Within ωB97M-V/SMD//B3LYP-D4 with no outer waters, LaF2(H2O)6⁺ (aq) (dodecahedral, singlet) is found to have a La–F Wiberg BO of 0.52, a lowest Wiberg index between lanthanum and an aqua ligand of 0.20 and a maximum La–OH₂ Wiberg bond index of 0.23.